Calculated properties

orthorhombic titanium tantalum silicide TiTa3Si2 (space group #42), +1.5% biaxial strain in the (001) plane, other dimensions held by HSEsol → density of states within about 0.2 eV of the Fermi energy 0.446 states/eV per atom, ΔE vs. the undeformed cell 11.19 meV/atom, direction-averaged in-plane stress σ_ip (positive for tension) 7.442 GPa
tetragonal GaBP2 (space group #115), +2.4% biaxial strain in the (110) plane, other dimensions held by PBE0 → computed VBM–CBM gap 1.67 eV
monoclinic intermetallic Pd5Al (space group #12) by DFT (r2SCAN) (remark: without LO-TO splitting) → ω_max(Γ) 236 cm-1
alpha-quartz silicon(IV) oxide (space group #154) by DFT (LDA) → relative total energy (C2221 phase taken as zero) -12.12 meV/atom
Sc5AlN6 (space group Cmmm) by hybrid DFT (HSE06) → effective mass of electrons 0.27 m_0
rhombohedral ordered In0.6Ga0.4Sb (space group #160) by PET-OMAD-S (machine-learned potential) → lowest zone-center optical phonon frequency (negative if imaginary) 27.74 cm-1
cubic intermetallic ZrCu4Sn (space group #216) by hybrid DFT (HSE06) → lowest zone-center optical phonon frequency (negative if imaginary) 76.35 cm-1
beta-YDS (space group #12), +1% biaxial strain in the (001) plane by HISS → computed direct gap E_g,dir 7.376 eV